DFT results

## Mg3Ta2O8 in No. 15, holes
HSE06 with spin–orbit coupling results
Seebeck coefficient at 300 K and a carrier concentration of 1e+18 cm⁻³: 720 μV/K
Seebeck coefficient at 300 K and a carrier concentration of 1e+19 cm⁻³: 522 μV/K
Seebeck coefficient at 300 K and a carrier concentration of 1e+20 cm⁻³: 326 μV/K
Seebeck coefficient at 300 K and a carrier concentration of 1e+21 cm⁻³: 147 μV/K

## IrSb2 in No. 14, conduction electrons
HSE06 with spin–orbit coupling results
Seebeck coefficient at 300 K and a carrier concentration of 1e+18 cm⁻³: -618 μV/K
Seebeck coefficient at 300 K and a carrier concentration of 1e+19 cm⁻³: -420 μV/K
Seebeck coefficient at 300 K and a carrier concentration of 1e+20 cm⁻³: -229 μV/K
Seebeck coefficient at 300 K and a carrier concentration of 1e+21 cm⁻³: -73 μV/K

## Ba3Hf2S7 in I4/mmm, holes
r²SCAN with spin–orbit coupling results
remark: The undoped crystal's own electrons and holes change the coefficient by 10 μV/K or more up to 10¹⁸ per cm³ at 900 K, and the second set's often at heavier doping and lower temperature too. Those values hang on the gap, and on giving electrons and holes the same relaxation time. r2SCAN usually makes a gap too narrow. HSE06 gives these bands a gap of 1.49 eV
Seebeck coefficient at 300 K and a carrier concentration of 1e+18 cm⁻³: 566 μV/K
Seebeck coefficient at 300 K and a carrier concentration of 1e+19 cm⁻³: 369 μV/K
Seebeck coefficient at 300 K and a carrier concentration of 1e+20 cm⁻³: 186 μV/K
Seebeck coefficient at 300 K and a carrier concentration of 1e+21 cm⁻³: 96 μV/K

## SrB2O4 in No. 14, holes
r²SCAN with spin–orbit coupling results
remark: The holes are so heavy that they may hop rather than move in bands, which the calculation assumes
Seebeck coefficient at 300 K and a carrier concentration of 1e+18 cm⁻³: 783 μV/K
Seebeck coefficient at 300 K and a carrier concentration of 1e+19 cm⁻³: 585 μV/K
Seebeck coefficient at 300 K and a carrier concentration of 1e+20 cm⁻³: 387 μV/K
Seebeck coefficient at 300 K and a carrier concentration of 1e+21 cm⁻³: 192 μV/K

## Ga2S3 in No. 109, holes
HSE06 with spin–orbit coupling results
Seebeck coefficient at 300 K and a carrier concentration of 1e+18 cm⁻³: 582 μV/K
Seebeck coefficient at 300 K and a carrier concentration of 1e+19 cm⁻³: 386 μV/K
Seebeck coefficient at 300 K and a carrier concentration of 1e+20 cm⁻³: 206 μV/K
Seebeck coefficient at 300 K and a carrier concentration of 1e+21 cm⁻³: 70 μV/K

## CaBi4O9 in No. 13, holes
HSE06 with spin–orbit coupling results
Seebeck coefficient at 300 K and a carrier concentration of 1e+18 cm⁻³: 638 μV/K
Seebeck coefficient at 300 K and a carrier concentration of 1e+19 cm⁻³: 441 μV/K
Seebeck coefficient at 300 K and a carrier concentration of 1e+20 cm⁻³: 253 μV/K
Seebeck coefficient at 300 K and a carrier concentration of 1e+21 cm⁻³: 96 μV/K

## pyrite-type PdN2, holes
HSE06 with spin–orbit coupling results
Seebeck coefficient at 300 K and a carrier concentration of 1e+18 cm⁻³: 69 μV/K
Seebeck coefficient at 300 K and a carrier concentration of 1e+19 cm⁻³: 304 μV/K
Seebeck coefficient at 300 K and a carrier concentration of 1e+20 cm⁻³: 187 μV/K
Seebeck coefficient at 300 K and a carrier concentration of 1e+21 cm⁻³: 67 μV/K

## CaLa2O4 in No. 62, holes
HSE06 with spin–orbit coupling results
Seebeck coefficient at 300 K and a carrier concentration of 1e+18 cm⁻³: 622 μV/K
Seebeck coefficient at 300 K and a carrier concentration of 1e+19 cm⁻³: 425 μV/K
Seebeck coefficient at 300 K and a carrier concentration of 1e+20 cm⁻³: 232 μV/K
Seebeck coefficient at 300 K and a carrier concentration of 1e+21 cm⁻³: 69 μV/K

## MgAl2O4 in No. 63, holes
HSE06 with spin–orbit coupling results
Seebeck coefficient at 300 K and a carrier concentration of 1e+18 cm⁻³: 676 μV/K
Seebeck coefficient at 300 K and a carrier concentration of 1e+19 cm⁻³: 479 μV/K
Seebeck coefficient at 300 K and a carrier concentration of 1e+20 cm⁻³: 288 μV/K
Seebeck coefficient at 300 K and a carrier concentration of 1e+21 cm⁻³: 130 μV/K

## defect chalcopyrite CdIn2Te4, conduction electrons
HSE06 with spin–orbit coupling results
Seebeck coefficient at 300 K and a carrier concentration of 1e+18 cm⁻³: -241 μV/K
Seebeck coefficient at 300 K and a carrier concentration of 1e+19 cm⁻³: -89 μV/K
Seebeck coefficient at 300 K and a carrier concentration of 1e+20 cm⁻³: -53 μV/K

## Ga2MoO6 in No. 136, holes
HSE06 with spin–orbit coupling results
Seebeck coefficient at 300 K and a carrier concentration of 1e+18 cm⁻³: 562 μV/K
Seebeck coefficient at 300 K and a carrier concentration of 1e+19 cm⁻³: 364 μV/K
Seebeck coefficient at 300 K and a carrier concentration of 1e+20 cm⁻³: 178 μV/K
Seebeck coefficient at 300 K and a carrier concentration of 1e+21 cm⁻³: 47 μV/K

## Sr3SbBO3 in No. 194, holes
HSE06 with spin–orbit coupling results
Seebeck coefficient at 300 K and a carrier concentration of 1e+18 cm⁻³: 545 μV/K
Seebeck coefficient at 300 K and a carrier concentration of 1e+19 cm⁻³: 351 μV/K
Seebeck coefficient at 300 K and a carrier concentration of 1e+20 cm⁻³: 186 μV/K
Seebeck coefficient at 300 K and a carrier concentration of 1e+21 cm⁻³: 108 μV/K